compound, symmetry, system, method, remark, result, experiment
SrWGaO5(010) slab, "C2/c, no. 15", d_slab = 9.1 Å, hybrid DFT (HSE06), doubtful: it includes the strain energy of another functional's geometry, surface formation energy 0.45 J/m2, -
Ni3P, Cmcm, "(001) surface, 9.9 Å film", DFT-PBEsol, -, theoretical bandgap energy 0.00 eV, "bulk Ni3P (I-4): band gap = 0 eV (a metal, no gap)"